{"formula": "ZnCu₈La₃", "sg": "P3m1", "case": "neutral La monovacancy (V(La)) (next to 12 Cu, 1 La and 3 Zn), 36 atoms/cell", "xc": "DFT-HSE06", "density of electronic states g(E) within roughly 0.4 eV on either side of the Fermi level [states/eV per atom]": 0.429}
{"formula": "MnAlSi", "sg": "Pnma", "xc": "DFT (LDA)", "directionally averaged hole effective mass (harmonic mean) [m0]": 1.177}
{"formula": "(001) pyrite-type RuSe₂ surface", "case": "6.0 Å slab", "xc": "HSE06@PBE", "ionisation energy [eV]": 5.44}
{"formula": "La₂NTe", "sg": "P4/nmm", "xc": "r2SCAN+D3(BJ)", "calculated band-gap energy [eV]": 0.00}